Calculated properties

With rev-vdW-DF2, we obtain for gaseous Y(C11H24N3)(C5H5)2 (C11H24N3 has SMILES CC(C)[N-]C(=NC(C)(C)C)NC(C)C) (from the crystal with space group Pbca, 8 formula units per primitive cell, hypothetical packing copied from the Er analogue) a dipole moment of 3.97 D, a mean Y-N bond length of 2.322 Å and a mean Y-C bond length of 2.667 Å.
With BEEF-vdW on rescaled rev-vdW-DF2 geometries, we obtain for Hf substituting for one Si atom in the top layer of the Co/Si-terminated CoSi₂(110) surface (remark: the same calculation in rev-vdW-DF2 missed its lab check on pure metals) a substitution energy (Hf taken from solid Hf, Si returned to solid Si) of -0.04 eV and a segregation energy (from the like site 3.8 Å deep, negative if this site is favored) of -0.38 eV.
With RPBE on r2SCAN+rVV10 geometries, we obtain for the TiN/o-Hf₀.₅Zr₀.₅O₂/TiN stack in short circuit ((001)-oriented Pca2_1 film, Ti-terminated (111) electrodes) (8-cation-plane film, ordered alloy, TiN (rock salt) strained in-plane to the film, abrupt interfaces, single domain, P referenced to cubic fluorite, Al replacing the metal in the electrode's interfacial plane at the top interface, P pointing away from the top interface) (remark: not checked against measurements; the film became distorted at an interface) an out-of-plane electric field in the film (negative if it opposes the polarization) of -2.3 MV/cm.
With HSE06 on r2SCAN geometries, we obtain for an O atom (bonded to 2 Ga and 1 Zn; 2.70 Å from the defect) at an O vacancy holding one H (charge -1; as H on metal; the missing O was bonded to 2 Ga and 1 Zn; nearest metals Ga at 1.3 Å, Ga at 1.7 Å, Zn at 2.1 Å, Ga at 3.0 Å and Ga at 3.5 Å) in amorphous In-Ga-Zn oxide (In:Ga:Zn = 1:4:1) (remark: such values missed their lab check; a learned potential made the glass; metals trap two of the electrons, and in HSE06 such forms are almost never as stable as charge +1) a quadrupole coupling C_Q of ¹⁷O of 3.58 MHz.
Calculations on polar orthorhombic (Pca21) Hf₀.₅Zr₀.₅O₂ with Ba on 6.25% of the cation sites and compensating vacancies on 3.12% of the O sites (epitaxially strained to the (001) plane of the polar phase at 0% biaxial strain, in its own lowest-energy orientation, single Hf₁₅Zr₁₅Ba₂O₆₂ SQS) with HSE06 on r2SCAN+rVV10 geometries (remark: not checked against measurements) yield an energy relative to the polar Pca21 film of 0.0 meV per formula unit.
With LAK with a full core hole on r2SCAN geometries, we obtain for an O atom (neighbours Ga at 1.87 Å (which has 4 O), Ga at 1.89 Å (4 O), Ga at 1.95 Å (5 O)) in amorphous gallium zinc oxide with an atomic Ga:Zn ratio of 2:1 (defect-free quenched configuration #4, spectral broadening 1 eV, measured ZnO peak used as the energy calibration standard) (remark: such values missed their lab check; a learned potential made the glass) an onset of the O K-edge absorption (where the cross-section reaches 0.25 Mb) of 532.81 eV, a centroid of the O K-edge absorption (over 528 to 548 eV) of 538.59 eV, a peak energy of the O K-edge absorption (1st of 2 peaks) of 534.7 eV and a peak energy of the O K-edge absorption (2nd of 2 peaks) of 537.4 eV.
Calculations on an ordered monolayer of the carboxylic acid C12H25NO2 (R-COOH → RCOO* + H*, R = 11-aminoundecyl, H* on a surface anion) on uncovered (10-10) surface of hexagonal wurtzite-type ZnO (surface density 2.98 molecules per nm², 1 in each cell) with optB88-vdW on rev-vdW-DF2 geometries (remark: this kind of calculation missed its lab check; such changes were mostly too negative) yield a change in work function on coating (the step in the vacuum level, with no band bending) of -0.47 eV.
Calculations on a Ga atom (in C4H10Ga; bonded to 2 C, and to 2 O of the surface) of the adsorbed product of the step O-H* + GaEt3 → O-GaEt2* + C2H6 on hydroxylated rutile SnO2(110), with 4.7 terminal OH and 4.7 bridging OH per nm² (coverage 0.78 per nm²) with PBEsol ΔSCF on r2SCAN+rVV10 geometries (remark: its lab check passed, but had no case like this; its calibration, in a metal, may not carry over; the product may have lower forms) yield a core-level Ga 2p3/2 binding energy (from the vacuum level of the adsorbate-free surface, calibrated to one measured line) of 1121.86 eV.
With r2SCAN, we obtain for an O atom (bonded to 2 In and 1 Zn; 3.69 Å from the defect) at an O vacancy with one H 4.3 Å away (charge -1; as H on metal; the missing O was bonded to 2 In and 2 Zn; the metals nearest to the vacant site are In at 1.7 Å, Zn at 1.9 Å, Zn at 2.0 Å, Zn at 2.6 Å and Zn at 3.3 Å) in amorphous phase of In-Ga-Zn-O with 1:1:2 cation stoichiometry (remark: not checked against measurements; a learned potential made the glass; it may ionize in a larger cell; metals trap two of the electrons, and in HSE06 such forms are almost never as stable as charge +1; includes a lasting rearrangement of the glass; without the cell's charged background, about 0.2 eV higher per unit of positive charge; with the core hole its sign may differ) an initial-state O 1s binding-energy shift (relative to its element's mean in the defect-free film) of -0.20 eV and an initial-state O 1s binding-energy shift (relative to the same atom without the defect) of -0.19 eV.
Calculations on vanadium substituting for silicon complexed with sulfur substituting for carbon in 4H-carborundum in P6₃mc (4H polytype, charge 0, spin 3/2, on the quasi-cubic site of C and the quasi-cubic site of Si, about Cs symmetry, nucleus: Si with 4 C at 1.83 to 1.93 Å, 2.68 Å from the atom with the most spin) with PBEsol on HSE06 geometries yield a net spin on the atom (in its Voronoi cell) of 0.041 electrons.
With PBEsol ΔSCF on r2SCAN+rVV10 geometries, we obtain for a surface Pt atom (bonded to 9 Pt, and to C of the adsorbate; 0.2 Å above the adsorbate-free surface's top heavy atom; one of 2 alike) beside the adsorbed product of the step Et* → CH2=CH2* + H* (earlier: Et is adsorbed alone) on clean Pt(111) surface (adsorbed at an areal density of 0.94/nm²) (remark: the program warned about the relaxation's electronic state; the product may have lower forms) a core-level Pt 4f7/2 binding energy (from the Fermi level, calibrated to one measured line) of 71.30 eV and a core-level Pt 4f7/2 binding-energy shift (relative to the substrate's own line) of 0.24 eV.
Calculations on the etch step (*O)3SiF + HF(g) + HF(g) → (*O)2SiF2 + *OH + HF(g) (HF breaking the Si-O back bond, with a second HF as the proton's relay; once the site has reacted with 1 HF) on bare α-quartz SiO2(0001), closed by siloxane bridges (1.44 nm² cell) with transition-state theory on HSE06-D3(BJ)//r2SCAN+rVV10 with a CCSD(T) cluster correction (remark: r2SCAN+rVV10 missed its lab check on barriers) yield a log10 of the rate constant of crossing the barrier in s⁻¹ (from the adsorbed state, 25 °C) of -4.4, a log10 of the rate constant of crossing the barrier in s⁻¹ (from the adsorbed state, 250 °C) of 2.2 and a log10 of the rate constant of crossing the barrier in s⁻¹ (from the adsorbed state, 600 °C) of 5.6.
Calculations on nickel substituting for indium (Ni_In) in cubic InAl₃P₄ in P-43m (alloy with ordered site occupancies) with r2SCAN with HSE06 band edges (remark: not converged with the cell's size; less sure for a partly filled d or f shell; a charge may not be stable; the host's gap may be too narrow; this method missed its lab check) yield a transition level above valence band (+1/0) of 0.05 eV and a transition level below conduction band (+1/0) of 2.35 eV.
Calculations on an additional O atom in a-W₂N (2.09, 2.16, 2.22 and 2.25 Å from four nearby tungsten atoms, at one cell's lowest-energy site) with r2SCAN (remark: a most stable site has a host atom moved to another place, and a lower one may have been missed; a learned potential made the glass) yield a Bader charge of O of -1.21 e, a rough partial volume of O of 1.9 Å³ and a largest displacement of a host atom (one of N) of 2.82 Å.
With DD-PBE0 on HSE06 geometries, we obtain for technetium substituting for silicon (Tc_Si) in β-trisilicon tetranitride (charge -2, spin 1/2, about C1 symmetry, nucleus: N with 2 Si at 1.64 Å and 1 Tc at 2.05 Å, 2.05 Å from the atom with the most spin) (remark: the sign means little, as η is near 1) a quadrupole coupling eQVzz/h of ¹⁴N of -1.10 MHz.
Calculations on an In atom (bonded to 6 O at 2.06 to 2.36 Å) in amorphous indium gallium oxide with an atomic In:Ga ratio of 3:1 (pristine, quenched model 8) with HSE06 on r2SCAN geometries (remark: such values missed their lab check, which had only other elements; a learned potential made the glass) yield a quadrupole coupling C_Q of ¹¹⁵In of -217 MHz.